We ran HSE06 on near-interface H interstitial in the m-HfO<sub>2</sub>(001)/a-SiO<sub>2</sub> stack (inside the monoclinic HfO<sub>2</sub> layer, 5.6 Å away from interface 2, 1-fold coordinated by O at charge +1 and 3-fold by Hf at charge -1) (remark: one site in one model; shallow levels aren't counted; its depth differs with its charge) and found that its lowest-formation-energy charge state at the VBM of monoclinic HfO<sub>2</sub> is 1 e and its thermodynamically stable charge q with E<sub>F</sub> at E<sub>C</sub> of monoclinic HfO<sub>2</sub> is -1 e.